DFT results

Q: What does HSE06 give for Sc$_2$HfIn (P4/mmm)?
A: The lowest optical phonon frequency at Γ (imaginary shown as negative) is 97.58 1/cm.

Task: estimate the PBEsol result for Y$_2$Ni$_5$Si$_2$ (P4/mmm).
Answer: lowest optical phonon frequency at Γ (imaginary shown as negative) 91.10 1/cm

Q: What does MACE-MPA-0 (machine-learned potential) give for MgVO$_3$ (Cmcm)?
A: The lowest optical phonon frequency at Γ (imaginary shown as negative) is 98.80 1/cm.

Q: What does MACE-MPA-0 (machine-learned potential) give for monoclinic HAlTeO5 (C2/c, no. 15)?
A: The lowest optical phonon frequency at Γ (imaginary shown as negative) is 76.20 1/cm.

Task: estimate the PBEsol result for CoMoIrRh (Pmmm).
Answer: lowest optical phonon frequency at Γ (imaginary shown as negative) 107.0 1/cm

Q: What does PBEsol give for ScInSe$_3$ (P2$_1$/m)?
A: The lowest optical phonon frequency at Γ (imaginary shown as negative) is 22.41 1/cm.

Task: estimate the rVV10 result for C$_8$H$_6$O$_4$ (P$\bar{1}$) (at 2 GPa).
Answer: lowest optical phonon frequency at Γ (imaginary shown as negative) 74.24 1/cm

Task: estimate the PBEsol result for Cu$_2$CdSiS$_2$Se$_2$ (Fmm2).
Answer: lowest optical phonon frequency at Γ (imaginary shown as negative) 49.34 1/cm

Q: What does PET-OMAD-S (machine-learned potential) give for SnLaCuAsP (Cm)?
A: The lowest optical phonon frequency at Γ (imaginary shown as negative) is -42.60 1/cm.

Q: What does MACE-MPA-0 (machine-learned potential) give for Ge$_3$Sn$_8$C (P3m1)?
A: The lowest optical phonon frequency at Γ (imaginary shown as negative) is 17.41 1/cm.

Q: What does LDA give for PbLiSeF (P4/nmm)?
A: The lowest optical phonon frequency at Γ (imaginary shown as negative) is 53.15 1/cm.

Task: estimate the PBEsol result for Li$_2$Ba$_7$Sn$_2$P$_{12}$O$_{40}$ (P$\bar{1}$).
Answer: lowest optical phonon frequency at Γ (imaginary shown as negative) 34.79 1/cm, direction-averaged optical dielectric constant 3.002 and static refractive index n(0) averaged over directions 1.733